DFT results

Fe5AgPt3Ni (space group Pmm2, No. 25) | DFT (PBEsol) (remark: doubtful: the cell and its end members may not have kept one structure) | energy of mixing from Fe5Pt4Ni and Fe5Ag4Ni in the Pmmm structure -11.81 meV/atom